First-principles data

Crystal	Space group	Functional	Result
KCuZrS3	Cmcm	r²SCAN	average volume of potassium atoms by Bader partitioning 20.4 Å3; average volume of copper atoms by Bader partitioning 12.6 Å3; average volume of zirconium atoms by Bader partitioning 12.4 Å3; average volume of sulfur atoms by Bader partitioning 28.1 Å3
Cs2Na12Te7	P-6	r²SCAN+rVV10	average volume of cesium atoms by Bader partitioning 41.4 Å3; average volume of sodium atoms by Bader partitioning 11.0 Å3; average volume of tellurium atoms by Bader partitioning 64.8 Å3
tetragonal AuRh2Sn2	P4/mbm	r²SCAN	average volume of rhodium atoms by Bader partitioning 17.2 Å3; average volume of gold atoms by Bader partitioning 20.9 Å3; average volume of tin atoms by Bader partitioning 16.3 Å3
hexagonal MoSb2Y6	P-62m	r²SCAN+rVV10	average volume of yttrium atoms by Bader partitioning 19.5 Å3; average volume of molybdenum atoms by Bader partitioning 47.0 Å3; average volume of antimony atoms by Bader partitioning 42.9 Å3
monoclinic Ca2CrO7P	Cm	r²SCAN+U	average volume of calcium atoms by Bader partitioning 12.4 Å3; average volume of chromium atoms by Bader partitioning 7.6 Å3; average volume of phosphorus atoms by Bader partitioning 2.8 Å3; average volume of oxygen atoms by Bader partitioning 16.6 Å3
monoclinic Cu3Nb2O12Ti2	C2/m	r²SCAN+U	average volume of copper atoms by Bader partitioning 9.3 Å3; average volume of titanium atoms by Bader partitioning 6.9 Å3; average volume of niobium atoms by Bader partitioning 8.8 Å3; average volume of oxygen atoms by Bader partitioning 12.1 Å3
monoclinic HfMg2N4Ta	P2/m	r²SCAN	average volume of magnesium atoms by Bader partitioning 4.7 Å3; average volume of hafnium atoms by Bader partitioning 10.2 Å3; average volume of tantalum atoms by Bader partitioning 10.4 Å3; average volume of nitrogen atoms by Bader partitioning 14.0 Å3
ω-Al7Cu2Rh	-	r²SCAN	average volume of rhodium atoms by Bader partitioning 37.5 Å3; average volume of copper atoms by Bader partitioning 20.3 Å3; average volume of aluminum atoms by Bader partitioning 10.2 Å3
Cs2RbGaSb2	Ibam	r²SCAN+rVV10	average volume of cesium atoms by Bader partitioning 44.4 Å3; average volume of rubidium atoms by Bader partitioning 30.0 Å3; average volume of gallium atoms by Bader partitioning 20.5 Å3; average volume of antimony atoms by Bader partitioning 54.1 Å3
monoclinic Au2CuF8	P21/c	r²SCAN+U	average volume of copper atoms by Bader partitioning 9.0 Å3; average volume of gold atoms by Bader partitioning 17.0 Å3; average volume of fluorine atoms by Bader partitioning 13.5 Å3
monoclinic BPt2	P21/c	r²SCAN	average volume of platinum atoms by Bader partitioning 16.4 Å3; average volume of boron atoms by Bader partitioning 6.0 Å3
tetragonal GaNbO6Sr2	I4/m	r²SCAN	average volume of strontium atoms by Bader partitioning 15.6 Å3; average volume of gallium atoms by Bader partitioning 6.8 Å3; average volume of niobium atoms by Bader partitioning 8.6 Å3; average volume of oxygen atoms by Bader partitioning 12.7 Å3
rhombohedral Ta2V11	R-3m	r²SCAN	average volume of tantalum atoms by Bader partitioning 17.5 Å3; average volume of vanadium atoms by Bader partitioning 14.0 Å3
rhombohedral F4HK5	R-3m	r²SCAN	average volume of potassium atoms by Bader partitioning 20.3 Å3; average volume of hydrogen atoms by Bader partitioning 18.9 Å3; average volume of fluorine atoms by Bader partitioning 18.3 Å3
triclinic C13H11ClN2O7	P-1	r²SCAN+rVV10	average volume of carbon atoms by Bader partitioning 9.9 Å3; average volume of hydrogen atoms by Bader partitioning 5.6 Å3; average volume of oxygen atoms by Bader partitioning 16.3 Å3; average volume of nitrogen atoms by Bader partitioning 8.7 Å3; average volume of chlorine atoms by Bader partitioning 5.4 Å3
orthorhombic Nb3Pd	Cmmm	r²SCAN	average volume of niobium atoms by Bader partitioning 16.8 Å3; average volume of palladium atoms by Bader partitioning 17.9 Å3
monoclinic Au2CsI8U	C2/m	r²SCAN+rVV10	average volume of cesium atoms by Bader partitioning 41.7 Å3; average volume of gold atoms by Bader partitioning 29.8 Å3; average volume of uranium atoms by Bader partitioning 20.3 Å3; average volume of iodine atoms by Bader partitioning 46.6 Å3
monoclinic Br2I4Rb2Re	C2/m	r²SCAN+rVV10	average volume of rubidium atoms by Bader partitioning 29.1 Å3; average volume of rhenium atoms by Bader partitioning 16.5 Å3; average volume of iodine atoms by Bader partitioning 45.9 Å3; average volume of bromine atoms by Bader partitioning 36.4 Å3
orthorhombic RbRhS3U	Cmcm	r²SCAN	average volume of rubidium atoms by Bader partitioning 26.8 Å3; average volume of rhodium atoms by Bader partitioning 18.4 Å3; average volume of uranium atoms by Bader partitioning 18.3 Å3; average volume of sulfur atoms by Bader partitioning 27.0 Å3
Zr5Sn3C	P63/mcm	r²SCAN	average volume of zirconium atoms by Bader partitioning 15.8 Å3; average volume of tin atoms by Bader partitioning 29.6 Å3; average volume of carbon atoms by Bader partitioning 14.4 Å3
orthorhombic Hf2N4YZr	Imma	r²SCAN	average volume of yttrium atoms by Bader partitioning 12.3 Å3; average volume of hafnium atoms by Bader partitioning 11.1 Å3; average volume of zirconium atoms by Bader partitioning 12.4 Å3; average volume of nitrogen atoms by Bader partitioning 13.0 Å3
cubic Ag2AlMg3	Fd-3m	r²SCAN	average volume of magnesium atoms by Bader partitioning 8.7 Å3; average volume of silver atoms by Bader partitioning 36.9 Å3; average volume of aluminum atoms by Bader partitioning 14.0 Å3
Ba2PdZn4Ge3	P-4m2	r²SCAN	average volume of barium atoms by Bader partitioning 25.3 Å3; average volume of palladium atoms by Bader partitioning 22.4 Å3; average volume of zinc atoms by Bader partitioning 16.5 Å3; average volume of germanium atoms by Bader partitioning 24.6 Å3
monoclinic B2Li2Se5	C2/c	r²SCAN	average volume of lithium atoms by Bader partitioning 3.9 Å3; average volume of boron atoms by Bader partitioning 6.7 Å3; average volume of selenium atoms by Bader partitioning 29.2 Å3
K3Sb2	C2/c	r²SCAN+rVV10	average volume of potassium atoms by Bader partitioning 24.5 Å3; average volume of antimony atoms by Bader partitioning 58.7 Å3
orthorhombic At2O7Ti	Cmcm	r²SCAN	average volume of titanium atoms by Bader partitioning 6.8 Å3; average volume of astatine atoms by Bader partitioning 15.4 Å3; average volume of oxygen atoms by Bader partitioning 14.7 Å3
K2TcBr5Cl	I4mm	r²SCAN+rVV10	average volume of potassium atoms by Bader partitioning 22.6 Å3; average volume of technetium atoms by Bader partitioning 13.4 Å3; average volume of bromine atoms by Bader partitioning 35.1 Å3; average volume of chlorine atoms by Bader partitioning 31.2 Å3
monoclinic BCMn2Y	Cm	r²SCAN	average volume of yttrium atoms by Bader partitioning 12.9 Å3; average volume of manganese atoms by Bader partitioning 11.4 Å3; average volume of boron atoms by Bader partitioning 12.6 Å3; average volume of carbon atoms by Bader partitioning 13.1 Å3
cubic CrGa12Y4	Im-3m	r²SCAN	average volume of yttrium atoms by Bader partitioning 15.7 Å3; average volume of chromium atoms by Bader partitioning 14.5 Å3; average volume of gallium atoms by Bader partitioning 20.2 Å3
Cu2SnTe2	C2/c	r²SCAN+rVV10	average volume of copper atoms by Bader partitioning 16.0 Å3; average volume of tin atoms by Bader partitioning 24.5 Å3; average volume of tellurium atoms by Bader partitioning 36.7 Å3
monoclinic C7H6N2S	P21/m	r²SCAN+rVV10	average volume of carbon atoms by Bader partitioning 10.1 Å3; average volume of hydrogen atoms by Bader partitioning 5.5 Å3; average volume of nitrogen atoms by Bader partitioning 13.6 Å3; average volume of sulfur atoms by Bader partitioning 31.6 Å3
RuPt2Al3	P4/mmm	r²SCAN	average volume of ruthenium atoms by Bader partitioning 22.3 Å3; average volume of platinum atoms by Bader partitioning 23.3 Å3; average volume of aluminum atoms by Bader partitioning 4.9 Å3